Simulation summary

## tetragonal (P42/nmc) ZrO2 with Ag on 6.25% of the cation sites and compensating vacancies on 4.69% of the O sites, stress-free, one quasi-random Zr30Ag2O61 cell
r²SCAN+rVV10 results
V per cation: 33.65 Å^3